Calculated properties

We ran r2SCAN on K2AuF (space group #166) and found that its density is 4.692 g/cm^3, its mean NN distance is 2.864 Å, its unit cell dimension a is 4.043 Å, its length of lattice vector c is 22.06 Å and its average distance from the K site to its 3 nearest neighbors is 2.740 Å.
We ran r2SCAN on CaPdAuGa2 (space group I-4m2) and found that its density is 8.167 g/cm^3, its mean NN distance is 2.690 Å, its unit cell dimension a is 4.422 Å, its length of lattice vector c is 10.04 Å and its average distance from the Au site to its 4 nearest neighbors is 2.543 Å.
When Cd2Zn4S2TeSe3 (space group #5) is calculated with r2SCAN, the density is 5.171 g/cm^3, the mean NN distance is 2.463 Å, the unit cell dimension a is 5.791 Å, the b lattice parameter is 17.53 Å, the length of lattice vector c is 5.789 Å and the interaxial angle β in the conventional cell is 90.41 deg.
We ran r2SCAN on Y4Te3Se5 (space group Fmm2) and found that its density is 6.173 g/cm^3, its mean NN distance is 2.991 Å, its unit cell dimension a is 8.450 Å, its b lattice parameter is 8.453 Å, its length of lattice vector c is 17.07 Å and its mean bond length at the Te site for 5-fold coordination is 3.040 Å.
When K3RbSr4Bi4 (space group #107) is calculated with HSE06, the density is 4.108 g/cm^3, the mean NN distance is 3.444 Å, the unit cell dimension a is 8.068 Å, the length of lattice vector c is 17.26 Å, the mean nearest-neighbour distance of Rb is 3.634 Å and the mean nearest-neighbour distance of K is 3.573 Å.
When Cd4S3O (space group P-43m) is calculated with r2SCAN, the density is 5.090 g/cm^3, the mean NN distance is 2.358 Å, the unit cell dimension a is 5.680 Å, the mean bond length at the S site for 4-fold coordination is 2.537 Å and the mean bond length at the O site for 4-fold coordination is 2.250 Å.
We ran r2SCAN on WNb2Si2 (space group #127) and found that its density is 9.258 g/cm^3, its mean NN distance is 2.511 Å, its unit cell dimension a is 6.582 Å, its length of lattice vector c is 3.526 Å and its average distance from the W site to its 4 nearest neighbors is 2.581 Å.
We ran HSE06 on CaInSiH (space group P3m1) and found that its density is 3.829 g/cm^3, its mean NN distance is 2.236 Å, its unit cell dimension a is 4.298 Å, its length of lattice vector c is 4.987 Å and its average distance from the Si site to its 3 nearest neighbors is 2.588 Å.
When TaRh (space group #51) is calculated with PBEsol, the density is 15.23 g/cm^3, the mean NN distance is 2.729 Å, the unit cell dimension a is 4.562 Å, the b lattice parameter is 2.810 Å, the length of lattice vector c is 4.828 Å and the average distance from the Ta site to its 12 nearest neighbors is 2.808 Å.
When Zr3N2S (space group #194) is calculated with r2SCAN, the density is 6.681 g/cm^3, the mean NN distance is 2.355 Å, the unit cell dimension a is 3.291 Å, the length of lattice vector c is 17.69 Å and the average distance from the N site to its 6 nearest neighbors is 2.303 Å.
When Pt2SSeTe2 (space group #160) is calculated with rVV10, the density is 8.819 g/cm^3, the mean NN distance is 2.670 Å, the unit cell dimension a is 3.846 Å, the length of lattice vector c is 33.36 Å and the average distance from the Pt site to its 6 nearest neighbors is 2.678 Å.
We ran r2SCAN on Sr2AuP (space group #160) and found that its density is 5.243 g/cm^3, its mean NN distance is 3.089 Å, its unit cell dimension a is 4.440 Å, its length of lattice vector c is 22.43 Å and its average distance from the Sr site to its 6 nearest neighbors is 3.182 Å.
When ordered In0.5Ga0.5As (space group #26) is calculated with r2SCAN, the density is 5.444 g/cm^3, the mean NN distance is 2.501 Å, the unit cell dimension a is 4.141 Å, the b lattice parameter is 7.206 Å, the length of lattice vector c is 6.837 Å and the average distance from the As site to its 4 nearest neighbors is 2.551 Å.
When SnHfO4 (space group #47) is calculated with HSE06, the density is 8.113 g/cm^3, the mean NN distance is 2.071 Å, the unit cell dimension a is 3.203 Å, the b lattice parameter is 6.792 Å, the length of lattice vector c is 6.798 Å and the average distance from the Hf site to its 6 nearest neighbors is 2.081 Å.
We ran r2SCAN on MgHfIr2 (space group #225) and found that its density is 15.31 g/cm^3, its mean NN distance is 2.745 Å, its unit cell dimension a is 6.339 Å and its average distance from the Hf site to its 8 nearest neighbors is 2.745 Å.
When In2Al4N3As3 (space group #156) is calculated with r2SCAN, the density is 4.706 g/cm^3, the mean NN distance is 2.137 Å, the unit cell dimension a is 3.668 Å, the length of lattice vector c is 18.31 Å and the avg. 1NN shell distance (In site) is 2.198 Å.